Simulation summary

Na2Sb4O11 (space group R-3c) by an optimally tuned hybrid with spin-orbit coupling -> computed E_gap 3.61 eV